DFT results

## rhombohedral Au3 Bi2 Na1 Rb2 [R-3m, no. 166]
r2SCAN+rVV10 results
bulk elastic modulus: 24 GPa